{"formula": "O3 on O-precovered Ru(0001) (9.8 O/nm²)", "case": "slab cell with a surface area of 1.02 nm²", "xc": "rev-vdW-DF2", "remark": "an adsorbed state may be short-lived; it may split as it lands", "shortest adsorbate-to-substrate O–Ru bond distance [Å]": 1.97, "longest O-O bond length in the adsorbate [Å]": 1.46}
{"formula": "EtCOOH adsorbed on bare RuO2(110)", "case": "adsorbed without dissociation, 0.85/nm²", "xc": "r2SCAN+rVV10", "remark": "the slab's magnetism is unchecked; the slab's magnetism is probably much exaggerated; at best metastable, as a reacted form is lower in r2SCAN+rVV10", "shortest O(adsorbate)-Ru(surface) bond length [Å]": 2.07, "shortest hydrogen-to-acceptor distance, O-H···O, with the H from the adsorbate [Å]": 1.39, "largest O-H bond length change upon adsorption [Å]": 0.096, "largest C-O bond length change upon adsorption [Å]": -0.071}
{"formula": "methanol adsorbed on clean RuAl(110)", "case": "adsorbed without dissociation, 1.00/nm²", "xc": "RPBE", "shortest O(adsorbate)-Ru(surface) bond length [Å]": 2.42}